Simulation summary

r²SCAN predicts that a (110)-oriented cubic Fr₂NaAlCl₆ surface (space group Fm3̄m) (thickness t = 10.9 Å) has a surface energy of 0.25 J/m².

PET-OMat-S (machine-learned potential) predicts that a (001)-oriented tetragonal Hf₈Al surface (space group I4/mmm) (thickness t = 4.3 Å) has a surface energy of 1.37 J/m².

MACE-MPA-0 (machine-learned potential) gives the (100) surface of InGaNSb (space group Pmn21) (9.6 Å film) a surface energy of 0.27 J/m².

optB88-vdW gives a (001)-oriented orthorhombic WIrCo₂ surface (space group Cmcm) (thickness t = 8.3 Å) (remark: doubtful: it includes the strain energy of another functional's geometry) a surface energy of 3.05 J/m².

PET-OMat-S (machine-learned potential) predicts that a (100)-oriented orthorhombic IrGe surface (space group Pnma) (thickness t = 13.9 Å) has a surface energy of 1.91 J/m².

GGA-PBEsol gives the (11-20) surface of Li4SrAs2 (space group R-3m) (4.4 Å film) a surface energy of 0.69 J/m².

GGA-PBEsol predicts that the (001) surface of BaSe3 (space group Cmcm) (11.7 Å film) has a surface energy of 0.24 J/m².

HISS predicts that the (001) surface of VOF (space group P41212) (12.1 Å film) (remark: doubtful: it includes the strain energy of another functional's geometry) has a surface energy of 1.61 J/m².

PET-OMat-S (machine-learned potential) gives the (001) surface of Cr2As (space group P4/nmm) (6.2 Å film) a surface energy of 1.00 J/m².

SevenNet-0 (machine-learned potential) predicts that a (110)-oriented tetragonal Sc₄FeAl₃ surface (space group P4/mmm) (thickness t = 11.3 Å) has a surface energy of 1.24 J/m².

PET-MAD-S 1.6 (machine-learned potential) gives the (10-10) surface of Mg3Y3CuGe2 (space group P-62m) (6.2 Å film) a surface energy of 1.35 J/m².

DFT-LDA predicts that a (010)-oriented triclinic CuClI surface (space group P1̄) (thickness t = 11.7 Å) (remark: doubtful: it includes the strain energy of another functional's geometry) has a surface energy of 0.50 J/m².